hybrid DFT (HSE06) gives an Ag<sub>i</sub><sup>0</sup> center in Mg<sub>4</sub>Pt<sub>2</sub>Ag in R-3m, No. 166 (28-atom cell, from the pure elements) (remark: doubtful: it includes the strain energy of another functional's geometry) a formation enthalpy of -0.07 eV.

DFT-PBEsol gives a (11-20) thin film of ScAuIn (about 9 Å thick, with Al for the outermost In) a density of states within about 0.2 eV of the Fermi energy of 1.082 states/eV per atom.

DFT-PBEsol predicts that the (10-10) surface of TiAl2 in P63/mmc (8.8 Å film) has a surface energy of 1.67 J/m².

DFT-PBEsol gives RuRh<sub>2</sub>Ga<sub>3</sub> in P-3m1, No. 164 a bulk modulus B<sub>0</sub> of 220 GPa.

hybrid DFT (HSE06) gives K<sub>4</sub>Sc<sub>2</sub>In<sub>2</sub>PO<sub>7</sub> in Cm, No. 8 (close pair) a calculated widest gap in the density of states around E<sub>F</sub> of 2.376 eV, a calculated electronic gap between occupied and empty levels of 2.376 eV and a pair binding energy (negative = bound) of -2.328 eV.

DFT (r2SCAN) predicts that a V<sub>Cr</sub><sup>0</sup> center in Mo<sub>5</sub>Cr<sub>4</sub> in I4/mmm, No. 139 (27-atom cell, Cr-rich) (remark: doubtful) has a formation enthalpy of 2.79 eV.

hybrid DFT (HSE06) gives an O<sub>N</sub> center (site 4 of 4) in Zr<sub>8</sub>N<sub>7</sub> in C2/m, No. 12 (1 in 14) a density of states within about 0.4 eV of the Fermi energy of 0.297 states/eV per atom.

hybrid DFT (HSE06) gives ordered Mg<sub>0.4</sub>Cd<sub>0.2</sub>Zn<sub>0.4</sub>Se in I-4m2, No. 119 a calculated minimum direct band gap of 2.413 eV.

DFT-PBEsol gives Al substituting for Cd (site 3 of 3) in Cd3Ga2HfO8 in P1 (1 in 6) (remark: doubtful: it relaxed to a cell whose proportions differ from the given one's by over 8%) a calculated widest gap in the density of states around E<sub>F</sub> of 1.216 eV and a calculated electronic gap between occupied and empty levels of 0.000 eV.

DFT-PBEsol gives FrRbMnF<sub>6</sub> in F-43m, No. 216 a Hill-averaged shear modulus G<sub>H</sub> of 6.36 GPa, a polycrystalline Young's modulus (Hill) of 16.99 GPa, a C11 of 26.59 GPa, a C12 of 12.70 GPa, a C44 of 5.99 GPa and a maximum spin magnetic moment on a single atom of 2.488 Bohr magnetons.

BEEF-vdW predicts that Mn2Fe2Co in Cm (remark: doubtful) has a density of states within about 0.4 eV of the Fermi energy of 1.375 states/eV per atom, a spin polarization near the Fermi level of 1.82 % and a maximum spin magnetic moment on a single atom of 2.101 Bohr magnetons.

DFT (r2SCAN) gives a Ge<sub>In</sub> center (site 1 of 3) in IrIn<sub>6</sub> in P4/mmm, No. 123 (1 in 24) a density of states within about 0.4 eV of the Fermi energy of 0.392 states/eV per atom.

DFT (r2SCAN) predicts that a W<sub>Mo</sub> center (next to 4 Mo, 1 Ta and 3 Ti) in Ti<sub>3</sub>TaMo<sub>8</sub> in Immm, No. 71 (1 in 24) has a substitution energy of 0.15 eV.

DFT-PBEsol gives a Pd<sub>Mg</sub><sup>0</sup> center in MgFe<sub>2</sub>Pd<sub>9</sub> in P4/mmm, No. 123 (48-atom cell, from the pure elements) a formation enthalpy of 1.74 eV.

DFT (r2SCAN) predicts that a Sr<sub>K</sub> center in KAuCdSe<sub>2</sub> in P-1, No. 2 (1 in 6) (remark: doubtful: it includes the strain energy of another functional's geometry) has a substitution energy of -0.21 eV.

MACE-MPA-0 (machine-learned potential) gives the (010) face of tantalum dioxide in P2<sub>1</sub>/c, No. 14 (4.8 Å film) a surface energy of 1.18 J/m².

optB86b-vdW+SOC predicts that the (110) face of CoV in Pm-3m, No. 221 (8.1 Å film) has a magnetization M of 0.49 Bohr magnetons per atom.

DFT (r2SCAN) gives a (010) thin film of Mg<sub>3</sub>In<sub>2</sub>Ga (about 14 Å thick ({110} on the underlying tetragonal axes), with Al for the outermost Ga) a workfunction of 3.90 eV.

r2SCAN+rVV10 gives TiCo<sub>2</sub>Al<sub>5</sub> in I4/mmm, No. 139 a cell volume per atom of 13.4 Å3/atom.

optB86b-vdW predicts that a V<sub>Se</sub><sup>0</sup> center (site 3 of 4) in Pb<sub>7</sub>SnSe<sub>8</sub> in P-1, No. 2 (32-atom cell, from the pure elements) (remark: doubtful: it includes the strain energy of another functional's geometry) has a formation enthalpy of 2.30 eV.

hybrid DFT (HSE06) predicts that the (100) surface of Ga-III in I4/mmm (11.2 Å film) (remark: doubtful) has a density of states within about 0.2 eV of the Fermi energy of 0.386 states/eV per atom.

DFT (r2SCAN) gives KSrBrI<sub>2</sub> in Cmcm, No. 63 a formation energy per atom of -2.13 eV per atom.

DFT-PBEsol predicts that BaPt4B4 in I4/m has a C33 of 230.7 GPa, a C44 of 32.94 GPa, a Poisson's ratio (Voigt–Reuss–Hill average) of 0.380, a polycrystalline longitudinal elastic wave velocity v<sub>l</sub> of 4.428 km/s, a S-wave velocity of the polycrystalline material of 1.947 km/s and a θ<sub>D</sub> from the mean sound velocity of 272.1 K.

hybrid DFT (HSE06) gives CoPd<sub>2</sub>GeSb<sub>7</sub> in P1, No. 1 a density of states within about 0.4 eV of the Fermi energy of 0.320 states/eV per atom.